According to r2SCAN, YbScRh2Te2 (P-4m2) ((001) biaxial strain, ε = -1%) (remark: doubtful: two programs disagree under PBEsol) has a DOS near E_F (about ±0.2 eV) of 0.523 states/eV per atom and a strain energy E_s of 2.652 meV atom⁻¹.
According to LDA, B2 IrAl (ε_biax = +1.5% in the (111) plane, all other strains zero) has a DOS near E_F (about ±0.2 eV) of 0.339 states/eV per atom, a strain energy E_s of 10.62 meV atom⁻¹ and a half-trace of the in-plane stress tensor (compression negative) of 8.392 GPa.